Calculated properties

reaction CH3C* → CH3* + C* on Si-terminated TiSi(210) (axes b < c < a); optB88-vdW//rev-vdW-DF2 (remark: the same calculation in rev-vdW-DF2 missed its lab check); activation barrier from the adsorbed reactant 2.02 eV
polar orthorhombic (Pca21) Hf0.5Zr0.5O2 with uncompensated vacancies on 1.56% of the O sites, stress-free, one quasi-random Hf16Zr16O63 cell, uniform polarization reversal through the tetragonal structure; HSE06 on r²SCAN+rVV10 geometries (remark: not checked against measurements); switching barrier 58.1 meV per formula unit
the gas-phase dissociation MnH(CO)⁺ → MnH⁺ + CO; ωB97M-V//ωB97X-D3(BJ) (remark: not checked against measurements); dissociation energy at 0 K 0.95 eV
hexagonal cadmium monosulfide (space group P6₃mc, hexagonal), vacant sulfur site at a basal (0001) fault of type I2, in the q = 0 charge state; HSE06 on r²SCAN geometries (remark: not checked against measurements); segregation energy (on the site nearest the fault plane, negative if bound) 0.026 eV; segregation energy (on the lowest site near the fault, negative if bound) -0.001 eV
amorphous Al₂O₃ with 7.2×10¹⁴ OH/cm², MoO2Cl2 adsorbed on a full inhibitor layer of 1-octanethiol (bound by OctSH + OH* → C8H17S* + H2O; 4.5 per nm²), surface cell area 1.11 nm²; rev-vdW-DF2//r²SCAN+rVV10 (remark: not checked against measurements; one patch of a glass that a learned potential made; the slab has a lower form); molecular adsorption energy (negative if bound) -0.32 eV
CH3COCHCOCH3 adsorbate layer on the nickel (111) surface, 0.85 nm² cell, acac: acetylacetonate; RPBE//rev-vdW-DF2 (remark: not checked against measurements); mean formation energy per adsorbate (1.2 per nm², against CH4(g), H2O(g) and H2(g)) 6.91 eV; mean formation energy per adsorbate (2.4 per nm², against CH4(g), H2O(g) and H2(g)) 7.14 eV; mean formation energy per adsorbate (3.5 per nm², against CH4(g), H2O(g) and H2(g)) 7.53 eV; mean formation energy per adsorbate (4.7 per nm², against CH4(g), H2O(g) and H2(g)) 7.77 eV
tetragonal (P42/nmc) HfO2 with Tm on 12.5% of the cation sites and compensating vacancies on 3.12% of the O sites, stress-free, one quasi-random Hf28Tm4O62 cell; DFT (r2SCAN) (remark: the same calculation in r2SCAN+rVV10 missed its lab check; the tetragonal cell is distorted, and is tetragonal only on average; the cell is held, and may deform if free; nearer to cubic than to tetragonal); mean static permittivity (at fixed strain) 26.3; lowest principal static permittivity (at fixed strain) 24.4; middle principal static permittivity (at fixed strain) 25.6; highest principal static permittivity (at fixed strain) 28.9
baddeleyite-type hafnium(IV) oxide, nickel-for-hafnium substitution, charge +2, spin 1, about C1 symmetry, nucleus: Hf with 7 O at 2.02 to 2.33 Å, 2.33 Å from the atom with the most spin; hybrid DFT (HSE06) (remark: a lower, rearranged state exists); net spin on the atom (in its Voronoi cell) -0.019 electrons; net s spin on the atom (in its PAW sphere) -0.001 electrons; net p spin on the atom (in its PAW sphere) -0.001 electrons; net d spin on the atom (in its PAW sphere) -0.018 electrons
the reaction CH3CCHCCH2* → CH2CCHCCH2* + H* on Ni/Si-terminated NiSi(111); optB88-vdW//rev-vdW-DF2 (remark: not checked against measurements); reaction energy (each species adsorbed separately) -0.03 eV
4H-SiC(0001), with one OH on each top Si atom, band of the Si-O stretch of OH bonded to Si (mixed with the motion of the slab's own bonds; the higher in wavenumber of 2 such; one mode per cell), 1.0 nm² cell; DFT (PBEsol) (remark: an idealized termination); mean length of the stretching bonds 1.665 Å
the gas-phase reaction BCl2(NEtMe) → BCl2(NHMe) + C2H4; r²SCAN-D4//PBE0-D3(BJ) (remark: not checked against measurements); activation enthalpy at 298 K (one step) 318.2 kJ/mol
O_Si in Ti₅Si₃(0001) (Si/Ti-terminated, site depth 5.1 Å), O does not stay on-site when relaxed; BEEF-vdW on rescaled rev-vdW-DF2 geometries (remark: the same calculation in rev-vdW-DF2 missed its lab check on pure metals); substitution energy (O taken from gaseous H2O minus H2, Si returned to solid Si) 1.47 eV
YAl3N4 (space group Cm), W on Al's site, an ordered alloy, on the 2a site with 4 N neighbours at a mean 1.96 Å; hybrid DFT (HSE06); distance from the W atom to its nearest neighbour, N (charge 0) 1.84 Å; displacement of the W atom from the lattice site (charge 0) 0.43 Å; distance from the W atom to its nearest neighbour, N (charge -1) 1.99 Å; displacement of the W atom from the lattice site (charge -1) 0.56 Å
CH₂NC on the (0001) surface of cobalt; rev-vdW-DF2; shortest bond from adsorbate C to surface Co 1.86 Å; shortest bond from adsorbate N to surface Co 1.99 Å; longest C-N bond length within the adsorbate 1.33 Å; C-H bond length within the adsorbate 1.09 Å
two-atom system of uncharged Ti and Hg in free space, lowest unrestricted SCF solution located; scalar-relativistic r²SCAN; expectation value of S² (0.7 Å apart) 6.02; expectation value of S² (0.8 Å apart) 6.02; expectation value of S² (0.9 Å apart) 6.02; expectation value of S² (1 Å apart) 6.02; expectation value of S² (1.1 Å apart) 6.02; expectation value of S² (1.2 Å apart) 6.02
GaH₂ + H⁻ channel of DEA to gaseous GaH₃; CCSD(T)//ωB97X-D3(BJ) (remark: not checked against measurements); thermochemical threshold energy at 0 K 2.72 eV